Computed values

Calculations on the point defect P_B in h-BN with r²SCAN+rVV10 yield a closest phosphorus–nitrogen distance, charge state +2 of 1.58 Å, a P dopant offset from the lattice site at q = +2 of 0.75 Å, a closest phosphorus–nitrogen distance, charge state +1 of 1.61 Å, a P dopant offset from the lattice site at q = +1 of 0.52 Å, a closest phosphorus–nitrogen distance, charge state 0 of 1.69 Å and a P dopant offset from the lattice site at q = 0 of 0.64 Å. With RPBE on rescaled r²SCAN geometries, we obtain for Nb [Im-3m] (remark: not checked against measurements) a bulk Sharvin conductance per unit area in the [111] direction at 300 K of 1.84 ×10¹⁵ S/m². With PBEsol ΔSCF on r²SCAN+rVV10 geometries, we obtain for an Al atom (bonded to 4 Ta of the surface) of reacted AlCl3 (split into Al (on Ta) and 3 × Cl (on Ta)) on bare Ta(110) surface (coverage 0.81 per nm²) (remark: not checked against measurements; other products may be lower) an Al 2p3/2 BE shift from Al with 3 bonded Cl neighbors in AlCl3 vapor (WF of the adsorbate-free surface added) of -5.60 eV. With r²SCAN+rVV10, we obtain for Cu_Zr in free-standing monolayer 1T-ZrS2 (remark: such values missed their lab check) a transition level ε(-1/0) measured from the VBM of 0.59 eV, a transition level ε(-1/0) measured down from the CBM of 0.95 eV, a (0/-1) charge transition level relative to the vacuum level of -6.21 eV, a transition level ε(-2/-1) measured from the VBM of 1.27 eV, a transition level ε(-2/-1) measured down from the CBM of 0.27 eV and a (-1/-2) charge transition level relative to the vacuum level of -5.53 eV.